Calculated properties

* NbSe2Cl2 (space group P-1), sheet, 2 layers: r²SCAN+D3(BJ) electron band mass 3.38 m_e
* lithium lutetium sulfide LiLuS2 (space group I41/amd, no. 141): r²SCAN electron band mass 0.36 m_e
* copper tin chloride Cu2SnCl6 (space group R-3, no. 148), 2D form, 1 layer: rVV10 electron band mass 0.32 m_e
* cadmium mercury zinc sulfide CdHg4ZnS6 (space group Cm, no. 8): r²SCAN+SOC electron band mass 0.06 m_e
* Mg2MnCl6 (space group C2/m), sheet, 2 layers: HSE electron band mass 1.18 m_e
* NiC4N2H8O4 (space group C2/m, no. 12), 2D form, 2 layers: HSEsol electron band mass 2.87 m_e
* ScSbSe2Te (space group Cm, no. 8): mBEEF electron band mass 0.49 m_e
* rubidium cadmium tin chloride Rb2CdSnCl6 (space group R-3, no. 148): r²SCAN+rVV10 electron band mass 0.40 m_e
* sodium silver chloride Na2AgCl3 (space group I4/mmm, no. 139): AM05 electron band mass 0.37 m_e
* germanium selenide (GeSe) (space group R-3m, no. 166), 2D form, 1 layer: HSE electron band mass 0.30 m_e
* potassium silver gold arsenide K3AgAu2As2 (space group C2/m, no. 12): r²SCAN electron band mass 0.26 m_e
* Sr4Cu4SOSe2F4 (space group I4mm, no. 107): r²SCAN+D4 electron band mass 0.36 m_e
* Rb2HgGeSe4 (space group I-42m, no. 121): vdW-DF3-opt2 electron band mass 0.46 m_e
* ordered Cd0.6Zn0.4Se0.2Te0.8 (space group R3m, no. 160): DFT-LDA (remark: doubtful: the gap is so narrow that the bands may be inverted) electron band mass 0.04 m_e
* HgZn4SeTe4 (space group Cm): r²SCAN electron band mass 0.09 m_e
* Al2SeS2 (space group Cc, no. 9): HLE16 electron band mass 0.42 m_e
* CdBr2 (space group P63mc), sheet, 4 layers: r²SCAN+D3(BJ) electron band mass 0.30 m_e
* GaSbO4 (space group Pnc2): r²SCAN electron band mass 0.24 m_e
* Li4Ga4S4Te3Se (space group P1): GGA-PBEsol electron band mass 0.31 m_e
* NaYSSe (space group R3m, no. 160): HISS electron band mass 0.50 m_e
* MgAg2SiTe2S2 (space group C2, no. 5): r²SCAN+D4 electron band mass 0.20 m_e
* lanthanum yttrium nickel oxide LaYNi2O5 (space group Pm, no. 6): r²SCAN electron band mass 2.21 m_e
* Zn2InAsN4 (space group Pmn21): r²SCAN electron band mass 0.15 m_e
* ZnAs2 (space group Pna21): GGA-PBEsol electron band mass 0.46 m_e [lab value: ZnAs2 (monoclinic, P21/c): electron mass = 0.35 m_e]